compound & case & theory & remark & O K-edge absorption intensity at the top of peak 1 of 3 (as a cross section) [Mb] & O K-edge XANES peak height (absolute cross section, 2nd of 3 peaks) [Mb] & oxygen K-edge X-ray absorption cross section at peak 3 of 3 [Mb] \\
\hline
a-InGaZnO₄ cooled at a rate of 270 × 10¹² K/s & O atom (neighbours Ga at 1.91 Å (which has 4 O), Zn at 1.94 Å (3 O), Zn at 2.02 Å (3 O), Zn at 2.21 Å (6 O); 3.03 Å from the defect) at an O vacancy (charge 0; the missing O was bonded to 1 In, 1 Ga and 2 Zn; nearest metals Ga at 1.5 Å, In at 1.9 Å, Zn at 2.2 Å, Zn at 2.5 Å and In at 3.5 Å), 1 eV smearing, energy calibration from the experimental ZnO peak position & r²SCAN with a full core hole & not checked against measurements; a learned potential made the glass & 0.90 & 0.92 & 1.26 \\